Simulation summary

Formula	Space group	Case	Functional	Result
MgI₂ (magnesium iodide)	R-3m	(0001)-plane biaxial strain: -2.4%	SevenNet-l3i5+D3(BJ) (machine-learned potential)	lowest optical phonon frequency at Γ (imaginary shown as negative) 58.45 cm-1
Ga₂Al₅As₇ (gallium aluminum arsenide)	C2	C2 atomic arrangement with 43% mixed pairs	HSE06@PBE	calculated E_gap 2.08 eV